Computed values

## ordered Mg0.5Zn0.5Se (space group Pmn21), Co_Mg, growth conditions most conducive to defect formation
r²SCAN+rVV10 with HSE06 band edges results
formation energy (EF = Eg/2): 0.14 eV